First-principles data

Crystal  System  Method  Remark  C_Q(¹⁷O) [MHz]
underdense amorphous InGaZnO4 of density 4.75 g/cm³  O atom (bonded to 2 In, 1 Ga and 1 Zn; 3.12 Å from the defect) at interstitial H (charge +1; as a hydroxyl; nearest metals Zn at 2.5 Å, In at 2.6 Å, Ga at 2.6 Å, Zn at 2.6 Å and Zn at 2.8 Å)  HSE06 on r2SCAN geometries  such values missed their lab check; a learned potential made the glass; includes a lasting rearrangement of the glass  3.11